[rev-vdW-DF2] MoI2 adsorbed on the Si-terminated (112) surface of tetragonal MoSi2: shortest bond from adsorbate Mo to surface Si = 2.48 Å, shortest bond from adsorbate Mo to surface Mo = 3.23 Å, shortest bond from adsorbate I to surface Si = 2.67 Å, longest Mo-I bond length within the adsorbate = 2.89 Å